DFT results

With r2SCAN, we obtain for a freestanding sheet of Pt₂SnTiSe₈ (space group Cm) (1L nanosheet) a theoretical VBM–CBM gap of 0.7 eV.
With PBE0, we obtain for Th₂NBiO (space group I-4m2) a theoretical VBM–CBM gap of 1.5 eV.
Calculations on SnTi₂In₃O₆ (space group C2/m) with HSE06 (remark: doubtful: the cell isn't fully relaxed) yield a theoretical VBM–CBM gap of 0.0 eV.
With LDA, we obtain for the (111) surface of Sc3Sn (space group Pm-3m) (7.7 Å film) a theoretical VBM–CBM gap of 0.0 eV.